Computed values

Cs2SbI5 (I4mm)
functional: HSE06 hybrid DFT
calculated band-gap energy: 2.63 eV

PtSnSi (R-3m)
functional: HSE06 hybrid DFT
calculated band-gap energy: 0.00 eV

Rb2TlCd2Br7 (I4/mmm)
functional: HSE06 hybrid DFT
calculated band-gap energy: 2.75 eV

Sn3BrF5 (P2_1/c)
functional: HSE06 hybrid DFT
calculated band-gap energy: 3.96 eV

Cu2Fe3P6TeO24 (P1)
functional: r²SCAN+U
calculated band-gap energy: 0.41 eV

C2H12Cl4N6Zn (P-1)
functional: r²SCAN+rVV10
calculated band-gap energy: 5.40 eV

CaIn2Se4 (I422)
functional: HSE06 hybrid DFT
calculated band-gap energy: 2.40 eV

LaCuNb2O7Cl (P4/mmm)
functional: r2SCAN meta-GGA
calculated band-gap energy: 0.85 eV

Na3Tl3SnCl8 (R-3m)
functional: HSE06 hybrid DFT
calculated band-gap energy: 3.15 eV

Ba3Ti2S7 (Cmmm)
functional: HSE06 hybrid DFT
calculated band-gap energy: 0.61 eV

CsMgVCl6 (C2)
functional: r²SCAN+U+rVV10
calculated band-gap energy: 1.56 eV

C8H16CaO9P2 (C2/c)
functional: HSE06 hybrid DFT
calculated band-gap energy: 5.16 eV

Ca2NiAuN (P4/mmm)
functional: HSE06 hybrid DFT
calculated band-gap energy: 0.00 eV

LiRuO2 (Pnnm)
functional: HSE06 hybrid DFT
calculated band-gap energy: 0.00 eV

Hf2CoPt (Cmcm)
functional: r2SCAN meta-GGA
calculated band-gap energy: 0.00 eV

FrTaN2 (I-42d)
functional: HSE06 hybrid DFT
calculated band-gap energy: 3.12 eV

RbPtGe2 (Cmcm)
functional: r2SCAN meta-GGA
calculated band-gap energy: 0.00 eV

KH3Se2O6 (Pbcn)
functional: HSE06 hybrid DFT
calculated band-gap energy: 6.08 eV
expt.: optical gap 4.88 eV (single crystal, 293 K, optical absorption edge)

Eu2VMoO6 (P-1)
functional: HSE06 hybrid DFT
calculated band-gap energy: 0.18 eV

UBr2F2 (C2/m)
functional: HSE06 hybrid DFT
calculated band-gap energy: 3.08 eV

Na4HgI4 (I4/m)
functional: r²SCAN+rVV10
calculated band-gap energy: 4.09 eV

Sr9Sn3N2 (P-3m1)
functional: HSE06 hybrid DFT
calculated band-gap energy: 0.00 eV

ordered Ba0.25Sr0.625Ca0.125 (Pbam)
functional: r2SCAN meta-GGA
calculated band-gap energy: 0.00 eV

Cs2SnIBr3 (I4mm)
functional: HSE06 hybrid DFT
calculated band-gap energy: 1.53 eV